At the PET-OMat-S+D3(BJ) (machine-learned potential) level, a sheet of ZrS₂ (in-plane strain: +1.5%, biaxial) shows an energy relative to the unstrained cell of 5.387 meV/atom and a mean in-plane stress, positive in tension of 1.535 N/m.
According to GGA-PBEsol, WTaGe₂Si₂ (C2/m, monoclinic) (+1% equibiaxial strain in (010)) has an energy relative to the unstrained cell of 3.037 meV/atom and a mean in-plane stress, positive in tension of 3.481 GPa.